First-principles data

At the harmonic transition-state theory on rev-vdW-DF2 level, the splitting of surface-bound HCOOH into surface-bound COOH and H on the ruthenium (0001) surface already carrying 1.9 ethylcyclopentadienyl ligands per square nanometer (surface cell area 1.59 nm²) (remark: this method missed its lab check on clean surfaces' barriers) shows a log10 of the forward rate constant in s⁻¹ (200 °C) of 10.1, a log10 of the forward rate constant in s⁻¹ (300 °C) of 10.5, a log10 of the forward rate constant in s⁻¹ (400 °C) of 10.9 and a log10 of the backward rate constant in s⁻¹ (300 °C, per site at unit coverages) of 3.0.
According to harmonic transition-state theory on optB88-vdW//rev-vdW-DF2, the decomposition step of surface-bound cyclic CCHCHCHCHCH to cyclic CCCHCHCHCH plus adsorbed H on Rh(111) (remark: the same calculation in rev-vdW-DF2 missed its lab check on barriers) has a log10 of the forward rate constant in s⁻¹ (200 °C) of 5.0, a log10 of the forward rate constant in s⁻¹ (300 °C) of 6.6, a log10 of the forward rate constant in s⁻¹ (400 °C) of 7.8 and a log10 of the backward rate constant in s⁻¹ (300 °C, per site at unit coverages) of 7.2.
According to harmonic transition-state theory on RPBE//rev-vdW-DF2, MoH(CO)3* → MoH(CO)2* + CO* on Mo(110) has a log10 of the forward rate constant in s⁻¹ (200 °C) of 11.0, a log10 of the forward rate constant in s⁻¹ (300 °C) of 11.3, a log10 of the forward rate constant in s⁻¹ (400 °C) of 11.5 and a log10 of the backward rate constant in s⁻¹ (300 °C, per site at unit coverages) of 7.6.
At the harmonic transition-state theory on rev-vdW-DF2 level, the N2H4* → 2 NH2* step on Ir(111) bearing an adlayer of 3.9 NH/nm² (surface cell area 1.03 nm²) (remark: this method missed its lab check on clean surfaces' barriers; the layer has a lower arrangement that the search missed; the search may have missed a lower arrangement of the layer) shows a log10 of the forward rate constant in s⁻¹ (200 °C) of 8.9, a log10 of the forward rate constant in s⁻¹ (300 °C) of 9.5, a log10 of the forward rate constant in s⁻¹ (400 °C) of 9.9 and a log10 of the backward rate constant in s⁻¹ (300 °C, per site at unit coverages) of 2.9.
According to harmonic transition-state theory on rev-vdW-DF2, the reaction CH3N(CH3)CHO* + O* → CH3N(CH3)CO* + OH* on the Cu(111) surface (remark: this method missed its lab check on barriers) has a log10 of the forward rate constant in s⁻¹ (200 °C, per site at unit coverages) of 6.3, a log10 of the forward rate constant in s⁻¹ (300 °C, per site at unit coverages) of 7.5, a log10 of the forward rate constant in s⁻¹ (400 °C, per site at unit coverages) of 8.3 and a log10 of the backward rate constant in s⁻¹ (300 °C, per site at unit coverages) of 5.6.